Computed values

Crystal  Space group  System  Theory  Remark  Result
rubidium hexafluorobismuthate(11-20) surface  No. 148  15.7-Å-thick slab  HISS  doubtful: it includes the strain energy of another functional's geometry  surface formation energy 0.07 J m-2
WMoSeTe3  No. 156  -  r2SCAN+rVV10  -  a 3.474 angstrom; c-axis lattice parameter 27.92 angstrom
KMoPO5Cl(1 0 0) surface  No. 129  9.7-Å-thick slab  r2SCAN+rVV10  -  magnetic moment per atom 0.11 μB/atom
zinc bismuth manganese oxide (ZnBi2MnO6)  No. 146  point defect Hg(Zn), on 1 of 4 sublattice sites  PBEsol+DMFT  -  highest long-lived on-site d-electron moment in the paramagnetic (PM) phase 2.941 μ_B; maximum short-time (τ = 0) d-shell moment 3.137 μ_B
palladium tin arsenide (Pd8SnAs2)  No. 2  (1 0 0) face, 13.4-Å-thick slab  hybrid DFT (HSE06)  -  DOS near E_F (about ±0.2 eV) 0.316 states/eV per atom
ZrP2O6F2  P-3m1  -  r2SCAN+D3(BJ)  -  computed E_g 4.82 eV
Ti2TaSi4Ge2  No. 5  -  OFR2  doubtful: it includes the strain energy of another functional's geometry  formation energy per atom -0.44 eV per atom
francium selenide (Fr2Se3)  No. 9  neutral point defect O(i), calculated in a cell of 30 atoms  DFT (r2SCAN)  -  computed width of the largest electronic gap close to E_F 1.112 eV; computed ε(lowest unoccupied) − ε(highest occupied) 1.112 eV